Computed values

* oxygen vacancy in amorphous In–Ga–Zn–O (In:Ga:Zn = 10:1:1), Fermi level at the conduction band edge, relative to ½O2: DFT-HSE06 (remark: a learned potential made the glass; not checked against measurements) SD over samples of the formation energy at the ground-state site, q = +2 0.21 eV, SD over samples of the formation energy at the ground-state site, q = 0 0.24 eV
* H interstitial defect in amorphous InGaZnO4, Fermi level at the conduction band edge, relative to ½H2: DD-PBE0 (remark: a learned potential made the glass; not checked against measurements) SD over samples of the formation energy at the ground-state site, q = +1 0.15 eV, standard deviation σ over samples of the formation energy E_f(q = -1) at each sample's most stable site, with q = -1 limited to hydride geometries 0.15 eV
* interstitial hydrogen in amorphous indium gallium zinc oxide (In:Ga:Zn = 3:2:1), Fermi level at the conduction band edge, relative to ½H2: HSE06 (relaxed in HSE06) (remark: a learned potential made the glass; not checked against measurements) SD over samples of the formation energy at the ground-state site, q = +1 0.14 eV, standard deviation σ over samples of the formation energy E_f(q = -1) at each sample's most stable site, with q = -1 limited to hydride geometries 0.21 eV
* oxygen vacancy in amorphous In–Ga–Zn–O (In:Ga:Zn = 2:3:1), Fermi level at the conduction band edge, relative to ½O2: DD-PBE0 (remark: a learned potential made the glass; not checked against measurements) SD over samples of the formation energy at the ground-state site, q = +2 0.19 eV, SD over samples of the formation energy at the ground-state site, q = 0 0.16 eV
* interstitial H in amorphous In-Ga-Zn oxide (In:Ga:Zn = 2:1:3), Fermi level at the conduction band minimum, against ½H2: DFT-r2SCAN (remark: a learned potential made the glass; not checked against measurements) SD over samples of the formation energy at the ground-state site, q = +1 0.16 eV, standard deviation σ over samples of the formation energy E_f(q = -1) at each sample's most stable site, with q = -1 limited to hydride geometries 0.13 eV
* an O vacancy in amorphous In-Zn oxide (In:Zn = 2:1), Fermi level at the conduction band minimum, against ½O2: DFT-r2SCAN (remark: a learned potential made the glass; not checked against measurements) SD over samples of the formation energy at the ground-state site, q = +2 0.20 eV, SD over samples of the formation energy at the ground-state site, q = 0 0.21 eV
* interstitial hydrogen in amorphous indium gallium zinc oxide (In:Ga:Zn = 1:1:4), Fermi level at the conduction band edge, relative to ½H2: DFT-HSE06 (remark: a learned potential made the glass; not checked against measurements) SD over samples of the formation energy at the ground-state site, q = +1 0.14 eV, standard deviation σ over samples of the formation energy E_f(q = -1) at each sample's most stable site, with q = -1 limited to hydride geometries 0.23 eV
* oxygen vacancy in amorphous In–Ga–Zn–O (In:Ga:Zn = 2:1:2), Fermi level at the conduction band edge, relative to ½O2: DFT-HSE06 (remark: a learned potential made the glass; not checked against measurements) SD over samples of the formation energy at the ground-state site, q = +2 0.12 eV, SD over samples of the formation energy at the ground-state site, q = 0 0.17 eV